Computed values

We ran r2SCAN+rVV10 on O-covered Rh(111) at a coverage of 5.4 O atoms/nm², starting from the clean surface (0.75 nm² cell) (remark: from a provisional projection; r2SCAN+rVV10's magnetism here may be an artefact) and found that its ⟨ICOHP⟩ of the O–Rh bonds of an fcc-site O adatom bonded to 3 Rh is -3.33 eV and its mean ICOBI per O–Rh bond for O adsorbed in an fcc hollow and coordinated to 3 Rh is 0.47.